C40 tantalum disilicide (P6222, #180), (0001) face, slab thickness = 6.6 Å
functional: PBE
work function Φ: 4.20 eV
expt.: TaSi2 (P6222): work function = 4.71 eV (298 K)